When ZrO (P63/mcm) (no spin) is calculated with DFT (r2SCAN), the enthalpy of formation is -2.8 eV/atom.
We ran DFT (r2SCAN) on tetragonal Mn$_{4}$ScC$_{3}$ (P4/mmm) and found that its enthalpy of formation is 0.0 eV/atom.
We ran r2SCAN+rVV10 on orthorhombic ZnCuRhLa (Pmma) and found that its enthalpy of formation is -0.4 eV/atom.
We ran DFT (r2SCAN) on orthorhombic InAg$_{3}$GeO$_{5}$ (Cmcm) and found that its enthalpy of formation is -1.1 eV/atom.
We ran DFT (r2SCAN) on triclinic TcHo$_{4}$Rb$_{4}$Ge (P$\bar{1}$) and found that its enthalpy of formation is -0.2 eV/atom.
We ran r2SCANh on Sr3Ga4O6S3 (P312) and found that its enthalpy of formation is -2.2 eV/atom.
We ran r2SCAN+rVV10 on trigonal Bi$_{3}$GaAg$_{3}$Sc (P3m1) and found that its enthalpy of formation is -0.2 eV/atom.
When orthorhombic Al$_{3}$Fe$_{3}$Mn$_{2}$ (Immm) is calculated with DFT (r2SCAN), the enthalpy of formation is -0.2 eV/atom.
When triclinic Au$_{2}$NiAs$_{2}$ (P$\bar{1}$) is calculated with r2SCAN+rVV10, the enthalpy of formation is -0.1 eV/atom.
When tetragonal Mn$_{2}$Cu$_{4}$CaO$_{8}$ (I4/mmm) is calculated with r2SCAN+U, the enthalpy of formation is -1.4 eV/atom.
When orthorhombic AlAu$_{6}$Si (Pmc2$_{1}$) is calculated with DFT (r2SCAN), the enthalpy of formation is -0.1 eV/atom.
When triclinic Ga$_{2}$Ge$_{3}$N$_{4}$ (P1) is calculated with DFT (r2SCAN), the enthalpy of formation is -0.3 eV/atom.
When monoclinic TiCuS$_{2}$ (Pm) is calculated with r2SCAN+rVV10, the enthalpy of formation is -1.1 eV/atom.
We ran r2SCAN+rVV10 on monoclinic ScSbF$_{6}$ (P2$_{1}$) and found that its enthalpy of formation is -3.3 eV/atom.
When Ti2CuSn (Cmcm) is calculated with DFT (r2SCAN), the enthalpy of formation is -0.3 eV/atom.
We ran r2SCAN+U+rVV10 on monoclinic IrRuO$_{5}$ (P2$_{1}$/c) and found that its enthalpy of formation is -0.8 eV/atom.